Compound & System & Method & Remark & Result \\
\hline
initially bare Al(111), then modified (added O: 7.3 per nm²) & recoil ejection of Al from the surface, kick along the outward normal to the Al atom, which has 8 Al-Al and 2 Al-O bonds to the surface and lies 0.70 Å below the highest atom, 0.83 nm² cell at 0 K, one trajectory after a recoil of 7.078 eV & r²SCAN molecular dynamics & - & kinetic energy of the Al along the normal (at 7.66 fs) 6.65 eV; kinetic energy of the Al along the normal (at 15.56 fs) 6.26 eV; kinetic energy of the Al along the normal (at 22.34 fs) 5.70 eV; kinetic energy of the Al along the normal (at 31.13 fs) 4.60 eV; kinetic energy of the Al along the normal (at 41.13 fs) 3.41 eV; kinetic energy of the Al along the normal (at 50.77 fs) 2.52 eV \\
rearranged form of amorphous Al2O3 with OH & recoil ejection of Al from the surface, kick along the outward normal to the Al atom, which has 4 Al-O bonds to the surface and lies 3.04 Å below the highest atom, 1.11 nm² cell at 0 K, one trajectory after a recoil of 20.33 eV & r²SCAN molecular dynamics & a learned potential made the glass & kinetic energy of the Al along the normal (at 42.95 fs) 3.83 eV; kinetic energy of the Al along the normal (at 53.45 fs) 2.85 eV; kinetic energy of the Al along the normal (at 64.81 fs) 2.21 eV; kinetic energy of the Al along the normal (at 78.26 fs) 1.84 eV \\